Within transition-state theory on rev-vdW-DF2//r²SCAN+rVV10, the reaction MoCp2H2 → C10H11Mo* + H* (by C-H scission; MoCp2H2 = bis(cyclopentadienyl)dihydridomolybdenum) at a full inhibitor layer of acetylacetone (enol) (bound by Hacac → C5H7O2* + ½ H2; 2.7 per nm²) on clean W(110) surface (surface cell area 1.48 nm², p = 10 Pa) (remark: not checked against measurements; the inhibitors move aside, over an unknown barrier; with estimated vibrations) is found to have a decadic logarithm of the rate coefficient in s⁻¹ for reaction out of the adsorbed state at 250 °C of -11.4, a log10 of the back-reaction rate constant in s⁻¹ at 250 °C of 7.5 and a base-10 logarithm of the reactive sticking coefficient, 250 °C of -24.9.
Within rev-vdW-DF2//r²SCAN+rVV10, the reaction O-H* + HfCpCl3 → O-HfCl3* + CpH (HfCpCl3 = trichloro(cyclopentadienyl)hafnium) at a full inhibitor layer of aniline (bound by aniline + OH* → C6H6N* + H2O; 4.2 per nm²), less one molecule per cell, on amorphous HfO2 with 6.7 OH per nm² (1.19 nm² cell) (remark: not checked against measurements; one patch of a glass that a learned potential made) is found to have a ΔE‡ relative to the separated reactants of 0.90 eV, a ΔE‡ (from the adsorbed state) of 1.53 eV, a change in transition-state energy due to the inhibitor (inhibited − uninhibited, most favorable site on each) of 1.81 eV, a ΔE$_r$ for forming the adsorbed products from the non-interacting reactants of 0.36 eV and a reaction energy from the separated reactants to the separated products of 0.58 eV.
Within transition-state theory on HSE06-D3(BJ)//r²SCAN+rVV10, MoO2Cl2 adsorbed on a full inhibitor layer of (dimethylamino)dimethyl(octyl)silane (bound by SiMe2(nOct)(NMe2) + H* → SiC10H23* + C2H7N; 2.8 per nm²) on a-SiO$_2$ slab with 4.1 surface OH per nm² (surface cell area 1.45 nm², p = 10 Pa) (remark: not checked against measurements; one patch of a glass that a learned potential made; the slab has a lower form; with estimated vibrations) is found to have a log10(equilibrium coverage) of the molecularly adsorbed species at 400 °C, as a fraction of sites and with reactions neglected of -7.4.
The reaction MoF5* + H2 → MoHF4* + HF on O-terminated TiN(111) (a complete O layer on the sites of the next N layer, H on a third of the O) carrying the product of O-H* + MoF$_6$ → O-MoF$_5$* + HF (0.93 nm² supercell) was studied in r²SCAN+rVV10, where its length of the Mo-H bond created by the reaction, measured in the product equals 1.67 angstrom.
Within transition-state theory on r²SCAN+rVV10, the reaction [C6H6N]* + Ir(MeCp)(chd) → MeCp* + [C6H6N]Ir(chd) (Ir(MeCp)(chd) = (1,3-cyclohexadiene)(methylcyclopentadienyl)iridium) at a full inhibitor layer of aniline (bound by aniline → C6H6N* + ½ H2; 5.4 per nm²) on bare Cu(111) (1.48 nm² cell, gas at 10 Pa) (remark: not checked against measurements; a surface atom is drawn up, over an unknown barrier; an inhibitor lifts off the surface, over an unknown barrier; from a constrained structure, not a true saddle; the final products' energy is unknown; with estimated vibrations) is found to have a log10 of the net rate per site in s⁻¹ at 150 °C, for this reaction in the absence of competing ones of -40.3, a log10 of the net rate per site in s⁻¹ at 250 °C, for this reaction in the absence of competing ones of -32.7 and a log10 of the net rate per site in s⁻¹ at 350 °C, for this reaction in the absence of competing ones of -27.6.
The reaction RuO4 → RuO3* + O* at a full inhibitor layer of butyltrihydroxysilane (bound by Si(nBu)(OH)3 → SiC4H11O3* + ½ H2; 5.1 per nm²) on bare Ru(0001) (1.57 nm² cell, gas at 10 Pa) was studied in transition-state theory on rev-vdW-DF2//r²SCAN+rVV10 (remark: not checked against measurements; from a constrained structure, not a true saddle; with estimated vibrations), where its base-10 logarithm of the reactive sticking coefficient, 250 °C equals 0.0.